Calculated properties

- Sc2GeTe [P63/mmc, no. 194], +2.4% uniaxial deformation along [11-20]: MACE-MPA-0 (machine-learned potential) volume per atom 23.7 Å^3/atom
- barium cadmium oxide BaCd2O3 [Immm, no. 71]: DFT-r2SCAN (remark: without LO-TO splitting) ω_max(Γ) 412 cm^-1
- MoSbAs [C2/m, no. 12]: DFT-PBEsol volume per atom 19.1 Å^3/atom
- rhodium aluminum sulfide RhAl3S6 [R-3, no. 148], +0.8% uniaxial deformation along [0001]: DFT-HSE06 theoretical Eg 1.99 eV
- HfAu2 [I4/mmm]: DFT (LDA) volume per atom 17.5 Å^3/atom
- nickel scandium oxide NiSc2O [R3m, no. 160]: r²SCAN+rVV10 volume per atom 13.7 Å^3/atom
- In4AlAs3Sb2 [R3m], +1.5% biaxial strain in the (0001) plane: DFT-PBEsol density of states N(E) averaged over approximately EF ± 0.2 eV 0.044 states/eV per atom, strain energy per atom 4.177 meV atom⁻¹, mean in-plane stress (negative in compression) 1.474 GPa
- HgIn2TeSe3 [Cm, no. 8]: DFT-HSE06 mean interatomic distance between selenium and its 3 nearest neighbouring atoms 2.642 Å, mean interatomic distance between tellurium and its 3 nearest neighbouring atoms 2.800 Å